First-principles data

At the LAK level, MoIrO5 [Amm2, #38] (biaxially strained by -1.6% in the (001) plane) shows a DOS within ~0.2 eV of EF of 0.230 states/eV per atom.
According to PBE, VTi3Si4 [Pm, #6] (under 10 GPa) has a DOS within ~0.2 eV of EF of 0.516 states/eV per atom.
At the revPBE level, AuPt [P4/mmm, #123] (biaxially strained by +1% in the (110) plane) shows a DOS within ~0.2 eV of EF of 0.803 states/eV per atom, a Fermi-surface average of vF of 4.860 10⁵ m/s, a strain energy of 0.772 meV/atom and an average in-plane stress (σxx + σyy)/2 (tensile > 0) of 0.860 GPa.
According to WC, an isolated sheet of tungsten telluride has a DOS within ~0.2 eV of EF of 0.167 states/eV per atom.
According to WC, A15 AuTa3 (biaxially strained by +3% in the (110) plane) has a DOS within ~0.2 eV of EF of 1.332 states/eV per atom.
At the PBEsol level, RuRh2CoAl4 [P4mm] (-2.25% biaxial strain in the (001) plane, other dimensions held) shows a DOS within ~0.2 eV of EF of 0.278 states/eV per atom, a strain energy of 21.12 meV/atom and an average in-plane stress (σxx + σyy)/2 (tensile > 0) of -12.34 GPa.
At the PBEsol level, Nb3TaAs2P2 [Cm, #8] (biaxially strained by +2% in the (001) plane) (remark: doubtful) shows a DOS within ~0.2 eV of EF of 0.163 states/eV per atom.
According to PBEsol, SrZn2Sb2 [P-3m1] has a DOS within ~0.2 eV of EF of 0.041 states/eV per atom.